DFT results

crystal; symmetry; method; bulk modulus B [GPa]
LiCo3C; Pm-3m, no. 221; GGA-PBE; 183